compound & symmetry & system & theory & remark & result & experimental value \\
\hline
xenotime YPO4(110) slab & - & film 12.2 angstroms in thickness & DFT (LDA) & doubtful: it includes the strain energy of another functional's geometry & surface energy γ 1.2 J/m^2 & - \\
monoclinic Nb1 S4 Sn1 & P2/m, monoclinic & - & PBE+D3(BJ) & - & mean interlayer distance 5.593 Å & - \\
rhombohedral C1 Si7 & R3, rhombohedral & As substitutional on C (AsC), 1 out of 4 & GFN1-xTB (tight binding) & - & DOS within ~0.4 eV of E_F 0.232 states/eV per atom & - \\
orthorhombic Co1 Fe3 Ni1 Pd1(010) slab & Amm2, orthorhombic & film 5.6 angstroms in thickness & DFT-PBE & - & net magnetization 1.9 μB/atom & - \\
tetradymite-type Sb2SeTe2 & - & freestanding sheet, 3 layers thick & DFT-HSE06 & - & IP 4.8 eV & - \\
Si5CGe4 & R3m & (11-20) surface, 7.5 Å film & DFT-r2SCAN & doubtful: it includes the strain energy of another functional's geometry & surface energy γ 0.9 J/m^2 & - \\
Ag2Au & C2/c & - & PET-OMat-S (machine-learned potential) & - & cell volume per atom 18 Å^3/atom & - \\
SnMoS4 & P-6m2 & P substituting for S (next to 3 Mo), 1 in 16 & DFT (LDA) & doubtful & total magnetic moment per cell 0.003 μ_B; largest local spin magnetic moment μ_spin 0.000 μ_B & - \\
monoclinic ordered Sb2Se1.5Te1.5 & C2/m, monoclinic & - & r2SCAN+rVV10 & doubtful: the k-points may have missed a band edge, or a crossing of bands & calculated E_LUMO − E_HOMO 0.048 eV & - \\
rhombohedral ordered GaP0.2As0.8 & R3m, rhombohedral & - & PET-OMAD-S+D3(BJ) (machine-learned potential) & - & wavenumber of the lowest-lying optical phonon at the Brillouin zone centre (negative if imaginary) 40.88 cm-1 & - \\
orthorhombic tridymite (SiO2) & C222_1, orthorhombic & neutral O vacancy (VO) (site 2 of 3), 36-atom supercell & rSCAN & - & calculated maximum gap around the Fermi energy 5.829 eV; calculated E_LUMO − E_HOMO 5.829 eV & undoped SiO2 (phase not stated): band gap 9.0 eV (300 K) \\
monoclinic Bi1 I2 Sb1 Se2 & P2_1/m, monoclinic & freestanding sheet, 1 layer thick & PET-OMat-S+D3(BJ) (machine-learned potential) & - & E_f -0.4 eV per atom & - \\